Computed values

formula	space group	system	functional	remark	mean distance to the nearest neighbour [Å]	distance between the film's outermost nuclei [Å]	shortest distance between two atoms [Å]
(100) KMnCl₃ surface	P4/mbm	3.4 Å slab	HSE06	not the ground state	2.542	2.237	2.325
Rb4PtAs2	R-3m	(11-20) surface, 5.8 Å film	r²SCAN	-	2.887	3.795	2.340